DFT results

Al₄NbZr [F4̄3m] | r2SCAN | density of states N(E) averaged over approximately E_F ± 0.4 eV 0.395 states/eV per atom